Computed values

crystal; functional; C···C distance in the TS, breaking bond [Å]; imaginary frequency of the transition state (magnitude, rigid slab) [cm^-1]; net Bader charge of the adsorbate at the transition state [e]; change in forward activation energy on including zero-point energy [eV]
the reaction CCHC* → CHC* + C* on Ru(0001); rev-vdW-DF2; 1.90; 325; -1.12; -0.08
isomerization of the cyclic adsorbate cyclo[C(CH₂CH₃)(O)CCCHCHCH]* to ring-opened CH₃CH₂C(O)CCCHCHCH* on Mo(321); rev-vdW-DF2; 2.04; 309; -2.29; -0.05
surface reaction CH₂C_ads → CH₂_ads + C_ads over Rh(211); rev-vdW-DF2; 1.79; 414; -0.54; -0.07
isomerization of the cyclic adsorbate cyclo[C(CH₂CH₃)(O)CHCCHCH]* to ring-opened CH₃CH₂C(O)CHCCHCH* on Ir(211); rev-vdW-DF2; 2.20; 469; -0.64; -0.08